DFT results

ameghinite (NaB3O3(OH)4); HSE06; calculated band gap: 7.39 eV
triclinic Na2FeO3 [P-1]; r2SCAN+U; calculated band gap: 1.26 eV
triclinic CsK2V3F12 [P-1]; HSE06; calculated band gap: 3.32 eV
Sr2GaSnBi [Pmmn]; HSE06; calculated band gap: 0.00 eV
monoclinic Tl3MnNp2Te6 [C2/m]; r2SCAN+rVV10; calculated band gap: 0.00 eV
monoclinic Tl3TbEr2Te6 [C2/m]; HSE06 (remark: 4f levels left out); calculated band gap: 0.96 eV
BaAl2S4 [P4/nbm]; HSE06; calculated band gap: 4.92 eV; vs measured: BaAl2S4 (cubic, Pa-3): band gap 4.1 eV
rhombohedral Ba3V2S8 [R-3m]; HSE06; calculated band gap: 2.12 eV
orthorhombic FrAuPuSe3 [Cmcm]; HSE06; calculated band gap: 0.55 eV
monoclinic Er2Mo3O10(SeO3)2·H2O [P2_1/m]; r²SCAN (remark: 4f levels left out); calculated band gap: 1.57 eV
hexagonal Cs3B6H12S4Br [P6_3mc]; HSE06; calculated band gap: 6.02 eV
monoclinic LiLa2Te4 [P2_1/m]; HSE06; calculated band gap: 0.00 eV
monoclinic Sr2LaNbO6 [P2_1/c]; HSE06; calculated band gap: 4.74 eV
C7H8AuBrN2 [P-1]; HSE06; calculated band gap: 4.19 eV
Fr2InBr5 [I4mm]; HSE06; calculated band gap: 3.68 eV
orthorhombic Ni(NO3)2 [Pmn2_1]; HSE06; calculated band gap: 4.63 eV